{"formula": "Al2NbTi3C2", "sg": "P3m1", "case": "nitrogen dopant on a carbon site (next to 3 Nb and 3 Ti), 1 in every 8 substituted", "xc": "PBE", "density of states N(E) averaged over approximately E_F ± 0.4 eV [states/eV per atom]": 0.375}
{"formula": "Co3NiSi8", "sg": "I4/mmm", "xc": "revPBE", "density of states N(E) averaged over approximately E_F ± 0.4 eV [states/eV per atom]": 0.255}